| formula | symmetry | system | functional | remark | defect formation enthalpy ΔH<sub>f</sub> [eV] |
|---|---|---|---|---|---|
| L12 HfIr<sub>3</sub> | - | neutral Ir antisite on the Hf site, supercell size: 32 atoms, chemical potential limit: Hf-rich | DFT-PBE | doubtful | 4.48 |
| GaAlSb2 | R3m | neutral Al-on-Ga antisite, 28-atom cell, from the pure elements | PET-OMAD-S+D3(BJ) (machine-learned potential) | - | 0.08 |
| HfNbCN | R3m | neutral N vacancy, 28-atom cell, from the pure elements | DFT (LDA) | doubtful: it includes the strain energy of another functional's geometry | 2.98 |
| rhombohedral Ga<sub>3</sub>AlO<sub>6</sub> (gallium aluminum oxide) | R3 | neutral vacant O site (site 2 of 2), 40-atom supercell, referenced to the pure elements | SevenNet-l3i5 (machine-learned potential) | - | 5.04 |
| rhombohedral InGaMgO<sub>4</sub> (indium gallium magnesium oxide) | R3m | neutral Mg self-interstitial, 28-atom supercell, referenced to the pure elements | DFT-r2SCAN | doubtful: it includes the strain energy of another functional's geometry | 2.75 |
| monoclinic HfZr<sub>2</sub>TiSi<sub>8</sub> (hafnium zirconium titanium silicide) | Cm | neutral vacant Si site (site 7 of 8), 36-atom supercell, referenced to the pure elements | DFT-PBEsol | - | 1.66 |
| In5AlN2Sb4 | Pm | neutral N vacancy (site 1 of 2), 24-atom cell, from the pure elements | DFT-PBE | - | -0.34 |
| trigonal Hf1 S2 Te2 Zr1 | P3m1 | neutral vacant Hf site, 24-atom supercell, referenced to the pure elements | DFT (LDA) | doubtful: it includes the strain energy of another functional's geometry | 4.76 |
| monoclinic AgCu<sub>4</sub>Al<sub>5</sub> intermetallic | Cm | neutral vacant Cu site (next to 2 Ag, 7 Al and 3 Cu), 30-atom supercell, referenced to the pure elements | DFT-PBEsol | - | 0.82 |
| trigonal C1 Ge1 Si2 | P3m1 | neutral vacant Ge site, (0001) biaxial strain ε = +2% (indexed on the ordered crystal's axes), 36 atoms per cell, elemental reference states | rVV10 | doubtful: it includes the strain energy of another functional's geometry | 2.81 |
| tetragonal As1 In2 Sb1 | P-4m2 | neutral vacant Sb site, 32-atom supercell, referenced to the pure elements | DFT-r2SCAN | - | 2.56 |
| rhombohedral Ge3 N8 Zr3 | R-3m | neutral vacant Zr site (4-fold site), 28-atom supercell, referenced to the pure elements | optB88-vdW | doubtful: it includes the strain energy of another functional's geometry | 10.79 |
| rhombohedral HfZrC<sub>2</sub> (hafnium zirconium carbide) | R-3m | neutral Zr antisite on the Hf site, 28-atom supercell, referenced to the pure elements | DFT-PBEsol | - | 0.15 |
| 211 MAX phase Ti<sub>2</sub>AlC | - | neutral Al antisite on the C site, 32-atom supercell, referenced to the pure elements | AM05 | doubtful: it includes the strain energy of another functional's geometry | 5.78 |
| Ga4C3 | R-3m | neutral C interstitial, 28-atom cell, C-rich | DFT-PBEsol | doubtful | 4.55 |
| cotunnite-type barium chloride | - | neutral vacant Cl site (12-fold site), supercell size: 24 atoms, chemical potential limit: Ba-rich | PET-OMat-S (machine-learned potential) | - | 0.29 |
| orthorhombic Ge1 O4 Si1 | C222<sub>1</sub> | neutral vacant O site (site 1 of 2), 24-atom supercell, referenced to the pure elements | revTPSS | doubtful: it includes the strain energy of another functional's geometry | 3.73 |
| monoclinic NaSb (sodium antimonide) | P2<sub>1</sub>/c | neutral O in an interstitial position, supercell size: 32 atoms, chemical potential limit: Sb-rich | RPBE | doubtful: it includes the strain energy of another functional's geometry | -1.79 |
| monoclinic Ge1 O6 Si2 | C2 | neutral Ge antisite on the Si site, 36-atom supercell, referenced to the pure elements | DFT-PBE | - | 3.63 |
| triclinic Mo4 S5 Te3 | P1 | neutral Te antisite on the S site (site 5 of 5), 24-atom supercell, referenced to the pure elements | r2SCAN+D3(BJ) | - | 1.13 |
| triclinic GaAlO<sub>3</sub> (gallium aluminum oxide) | P1 | neutral vacant O site (site 3 of 6), 30-atom supercell, referenced to the pure elements | SevenNet-l3i5 (machine-learned potential) | - | 3.87 |
| tetragonal VWMo<sub>2</sub>Si<sub>8</sub> (vanadium tungsten molybdenum silicide) | I-4m2 | neutral vacant Si site (next to 2 Mo, 5 Si, 2 V and 1 W), 24-atom supercell, referenced to the pure elements | DFT-PBE | - | 2.90 |
| rhombohedral InGaO<sub>3</sub> (indium gallium oxide) | R32 | neutral vacant Ga site, 40-atom supercell, referenced to the pure elements | DFT-PBEsol | - | 9.40 |
| TaNbP2 | Cm | neutral Ta vacancy (site 1 of 2), 24-atom cell, from the pure elements | DFT-PBE | - | 4.46 |
| monoclinic Hf1 S1 Se1 | P2<sub>1</sub>/m | neutral vacant Se site, 24-atom supercell, referenced to the pure elements | PET-OMat-S+D3(BJ) (machine-learned potential) | - | 3.11 |
| trigonal InAlN<sub>2</sub> (indium aluminum nitride) | P3m1 | neutral vacant In site, 36-atom supercell, referenced to the pure elements | DFT-r2SCAN | - | 5.89 |
| rhombohedral MgInAlO<sub>4</sub> (magnesium indium aluminum oxide) | R3m | neutral Cu in an interstitial position, 28-atom supercell, referenced to the pure elements | DFT-PBE | - | 4.24 |
| Sb2SeTe2 | - | neutral Sb vacancy (next to 3 Se and 3 Te) in a sheet, 35-atom cell, from the pure elements | MACE-MPA-0 (machine-learned potential) | - | 1.01 |
| orthorhombic Ge1 Ni4 Si1 | Pmn2<sub>1</sub> | neutral Si antisite on the Ni site (site 4 of 4), 24-atom supercell, referenced to the pure elements | DFT-PBEsol | - | 1.53 |
| trigonal C3 Mo1 Si2 | P3m1 | neutral C antisite on the Si site (site 1 of 4), 48-atom supercell, referenced to the pure elements | PET-OMat-S (machine-learned potential) | - | 3.67 |
| La2C3 | I-43d | neutral La vacancy, 40-atom cell, La-rich | PBE+D3(BJ) | doubtful: it includes the strain energy of another functional's geometry | 2.59 |
| triclinic MnZnO<sub>2</sub> (manganese zinc oxide) | P1 | neutral vacant O site (site 3 of 4), 32-atom supercell, referenced to the pure elements | revPBE | doubtful: it includes the strain energy of another functional's geometry | 3.39 |